Calculated properties

Al by optB88-vdW -> Voigt-Reuss-Hill Poisson ratio ν_VRH 0.364, polycrystalline P-wave velocity 6.064 km s⁻¹, transverse elastic wave velocity in the polycrystal 2.803 km s⁻¹, Debye temperature derived from elastic moduli 365.1 K; vs measured: Poisson's ratio 0.34 (pure, soft), longitudinal speed of sound 6.42 km/s (298 K), transverse speed of sound 3.08 km/s (293 K, isotropic solid), Debye temperature 420 K (approximate value)